Calculations on NaAlV3O8 (R-3m) with r2SCAN+U yield a site magnetic moment (max.) of 0.81 Bohr magnetons, a spontaneous magnetization of 0.00 T and an energy gain of the FM state over the most stable alternative spin configuration of -3 meV per magnetic atom. With r2SCAN+U, we obtain for MnInO5B (P3) a site magnetic moment (max.) of 2.74 Bohr magnetons, a spontaneous magnetization of 0.00 T and an energy gain of the FM state over the most stable alternative spin configuration of -9 meV per magnetic atom. Calculations on Al2Co2S5 (P-3m1) with r2SCAN+rVV10 yield a site magnetic moment (max.) of 2.39 Bohr magnetons and a spontaneous magnetization of 0.00 T. With r²SCAN, we obtain for Al3CuO6 (R-3) a site magnetic moment (max.) of 0.90 Bohr magnetons, a spontaneous magnetization of 0.00 T and an energy gain of the FM state over the most stable alternative spin configuration of -126 meV per magnetic atom.